formula; space group; case; functional; result
Al2Zn2MgBa; P-3m1, trigonal; -; DFT-PBEsol; energy of formation -0.19 eV/atom
Pt2TiZrSi2; P-4m2, tetragonal; (001) in-plane biaxial strain of -4.5%; DFT (r2SCAN); lowest optical phonon at the zone centre (negative if imaginary) 104.2 cm⁻¹
CdK2Rb2P2; R-3m, rhombohedral; -; hybrid DFT (HSE06); computed smallest direct gap 1.550 eV
RbO2Cl; Cmcm, orthorhombic; -; N12-SX; computed band gap 4.39 eV